Computed values

At the r²SCAN+rVV10 level, Re_4 cluster on the clean TaC(100) surface (energetically best mounded or standing shape) shows a shortest Re-Re distance within the cluster of 2.38 Å, a shortest distance to a surface C atom of 2.05 Å, a net Bader charge on the cluster of 0.07 e, a net Hirshfeld spin moment on the cluster of 1.5 μB and an adhesion energy against the free cluster frozen in this shape (positive if bound) of 11.23 eV.
According to r²SCAN+rVV10, Re_3 on the α-cristobalite SiO$_{2}$(101) surface, surface F concentration 4.9 nm⁻² (energetically best mounded or standing shape) has a shortest Re-Re distance within the cluster of 2.19 Å, a shortest distance to a surface F atom of 2.40 Å, a net Bader charge on the cluster of 0.13 e, a net Hirshfeld spin moment on the cluster of 1.2 μB and an adhesion energy against the free cluster frozen in this shape (positive if bound) of 0.79 eV.
At the r²SCAN+rVV10 level, a 2-atom Re cluster on Pt(111) (lowest heaped or upright form) shows a shortest Re-Re distance within the cluster of 2.21 Å, a shortest distance to a surface Pt atom of 2.42 Å, a net Bader charge on the cluster of 0.81 e, a net Hirshfeld spin moment on the cluster of 2.2 μB and an adhesion energy against the free cluster frozen in this shape (positive if bound) of 6.23 eV.
According to r²SCAN+rVV10, a 3-atom Re cluster on bare GaN(10-10) (lowest flat-lying form) has a shortest Re-Re distance within the cluster of 2.29 Å, a shortest distance to a surface N atom of 1.94 Å, a net Bader charge on the cluster of 0.62 e, a net Hirshfeld spin moment on the cluster of 1.0 μB and an adhesion energy against the free cluster frozen in this shape (positive if bound) of 7.74 eV.